reaction dmbd* → CH3C(CH)C(CH2)CH3* + H* on Ru(0001), dmbd: 2,3-dimethylbutadiene / RPBE//rev-vdW-DF2 / activation barrier from the adsorbed reactant: 0.25 eV / energy of the transition state relative to the gas-phase reactant: -0.43 eV
the reaction SiBrI2* → SiI2* + Br* on Si-terminated tetragonal MoSi2(112) / RPBE//rev-vdW-DF2 (remark: the surface itself rearranges) / activation barrier from the adsorbed reactant: 0.46 eV
CHCHCCHCH* → CHCHCCH* + CH* on Mo(110) / rev-vdW-DF2 (remark: this method missed its lab check) / activation barrier from the adsorbed reactant: 0.56 eV
SiH3Cl(a) → SiH3(a) + Cl(a) on the Si-terminated (111) face of NiSi2 / r2SCAN+rVV10//rev-vdW-DF2 (remark: the same calculation in rev-vdW-DF2 missed its lab check) / activation barrier from the adsorbed reactant: 0.61 eV / energy of the transition state relative to the gas-phase reactant: 0.31 eV
C6* (chain) → CCCCC* + C* on Ir(211), chain-C6: a chain of bare carbon atoms / rev-vdW-DF2 (remark: this method missed its lab check; a much lower path may exist) / activation barrier from the adsorbed reactant: 1.26 eV
cyclo[CH2CH2CH2CHCHCH]* → chd* + H* on Ni(111), chd: 1,3-cyclohexadiene / r2SCAN+rVV10//rev-vdW-DF2 (remark: the same calculation in rev-vdW-DF2 missed its lab check) / activation barrier from the adsorbed reactant: 0.59 eV
surface reaction Cp_ad → cyclo[CCHCHCHCH]_ad + H_ad on TiN(100) terminated by N and Ti / optB88-vdW//rev-vdW-DF2 (remark: the same calculation in rev-vdW-DF2 missed its lab check) / activation barrier from the adsorbed reactant: 2.19 eV
the reaction cyclo[CH2CH2CH2CHCHCH]* → chd* + H* on Si-terminated Mo5Si3(110), chd: 1,3-cyclohexadiene / optB88-vdW//rev-vdW-DF2 (remark: the same calculation in rev-vdW-DF2 missed its lab check) / activation barrier from the adsorbed reactant: 0.69 eV
surface decomposition of CCCC(CF)O* to CCCC(C)O* + F* on the Al termination of θ-CuAl2(001) / rev-vdW-DF2 (remark: this method missed its lab check; the surface itself rearranges) / activation barrier from the adsorbed reactant: 0.05 eV
the reaction Ti(CH3)2* → Ti(CH2)(CH3)* + H* on Si-terminated C54-TiSi2(111) / r2SCAN+rVV10//rev-vdW-DF2 (remark: the same calculation in rev-vdW-DF2 missed its lab check) / activation barrier from the adsorbed reactant: 1.02 eV
the reaction AlBr2I* → AlBrI* + Br* on Al-terminated Al3Ti(110) / RPBE//rev-vdW-DF2 / activation barrier from the adsorbed reactant: 0.09 eV / energy of the transition state relative to the gas-phase reactant: -1.21 eV
the reaction Ta(CH3)2(NH2)Cl2* → Ta(CH3)2(NH)Cl2* + H* on N-terminated ε-TaN(10-11) / optB88-vdW//rev-vdW-DF2 (remark: the same calculation in rev-vdW-DF2 missed its lab check; a reactant or product has no intact minimum) / activation barrier from the adsorbed reactant: 1.18 eV
reaction Rh(cod)(Cp)* → Rh(Cp)* + cod* on Rh(111) precovered with 5.7 NH per nm², 1.57 nm² cell, cod: 1,5-cyclooctadiene / rev-vdW-DF2 (remark: this method missed its lab check on clean surfaces' barriers; DFT didn't follow the whole path) / activation barrier from the adsorbed reactant: 2.38 eV / energy of the transition state relative to the gas-phase reactant: 1.33 eV
reaction AlCpI* → AlI* + (Cp)* on Al/Rh-terminated RhAl(110) / rev-vdW-DF2 (remark: this method missed its lab check) / activation barrier from the adsorbed reactant: 0.29 eV
the reaction W(CO)* → W* + CO* on W(110) / r2SCAN+rVV10//rev-vdW-DF2 (remark: the same calculation in rev-vdW-DF2 missed its lab check) / activation barrier from the adsorbed reactant: 0.18 eV
reaction Al(iPr-amd)(CH3)2* → Al(CH3)2* + iPr-amd* on Cu(111), iPr-amd: N,N'-diisopropylacetamidinate / r2SCAN+rVV10//rev-vdW-DF2 (remark: the same calculation in rev-vdW-DF2 missed its lab check) / activation barrier from the adsorbed reactant: 0.68 eV / energy of the transition state relative to the gas-phase reactant: -0.55 eV
decomposition of SiF4* into SiF3* and F* over Ni/Si-terminated NiSi(010) (lattice constants ordered b < a < c) / rev-vdW-DF2 (remark: this method missed its lab check) / activation barrier from the adsorbed reactant: 0.71 eV / energy of the transition state relative to the gas-phase reactant: 0.51 eV
CH3CCHC(CH3)O* dissociation into CH3C(CH)O* and CH3C* on the Al/Co-terminated CoAl(110) surface / r2SCAN+rVV10//rev-vdW-DF2 (remark: the same calculation in rev-vdW-DF2 missed its lab check; the slab's lower magnetic state isn't used) / activation barrier from the adsorbed reactant: 0.47 eV
the reaction SiHI2* → SiI2* + H* on Si-terminated PtSi(011) (axes b < a < c) / rev-vdW-DF2 (remark: this method missed its lab check) / activation barrier from the adsorbed reactant: 0.46 eV
the reaction Ir(CH3C(O)CHC(CH2)O)(acac)* → Ir(acac)* + CH3C(O)CHC(CH2)O* on Si-terminated IrSi(011) (axes b < a < c), acac: acetylacetonate / RPBE//rev-vdW-DF2 (remark: the barrier may be too low, as DFT didn't follow the whole path; the barrier may be far too high, as the path may not begin at the reactant's lowest pose) / activation barrier from the adsorbed reactant: 0.30 eV